First-principles data

CdGa2SiP4 (I-42m), temperature: 300; r2SCAN meta-GGA; phonon thermal conductivity κ_ph in the direction where it is highest, from the Boltzmann equation with r2SCAN at 300 K 25.20 W/(m K); r2SCAN-BTE orientationally averaged lattice thermal conductivity at 300 K in the isotopically pure limit 24.57 W/(m K); four-phonon scattering rate of heat-carrying phonons normalized to their total rate at 300 K (Boltzmann equation, r2SCAN functional) 7.8 %; phonon mean free path at 50% cumulative lattice thermal conductivity at 300 K (BTE, r2SCAN) 519.6 nm; aa component of the lattice thermal conductivity tensor at 300 K (BTE with r2SCAN force constants) 25.20 W/(m K); lattice thermal conductivity along the b axis at 300 K (BTE, r2SCAN) 25.20 W/(m K)
3R-Ta2CS2 (R-3m); vdW-DF-cx; exfoliation energy 25.4 meV/Å²
hafnium zirconium cobalt antimonide HfZrCo2Sb2 (P-4m2), (1 0 0) facet, no spin; r2SCAN meta-GGA (remark: may be polar); E_surf 1.9 J m-2
zircon (ZrSiO4); DFT (PBEsol); heat of formation -3.2 eV per atom; vs experiment: formation enthalpy = -2023.8 kJ/mol (zircon, 298 K)